When monoclinic Cu2Ir2O3S3 (space group No. 8) is calculated with LDA (remark: doubtful: it includes the strain energy of another functional's geometry), the excess enthalpy over a mechanical mixture of C2/m IrCuO3 and C2/m IrCuS3 is 115.4 meV atom⁻¹.